Simulation summary

| Compound | Symmetry | Method | E_form [eV per atom] |
|---|---|---|---|
| CsYZnSe3 | Cmcm, no. 63 | HSE06 | -1.62 |